First-principles data

Q: What does DFT-PBEsol give for the band of the antisymmetric C-H stretch of CH3 bonded to C (6 modes per cell) at the reacting site after the step O-H* + Hf(OEt)4 → O-Hf(OEt)3* + EtOH on alpha-cristobalite SiO2 (101) surface carrying 4.9 × 10¹⁴ single silanols/cm² (1.6 nm² surface cell) (remark: such values missed their lab check in r2SCAN+rVV10; the product may have lower forms)?
A: The intensity-weighted band center in the harmonic approximation is 3036 1/cm.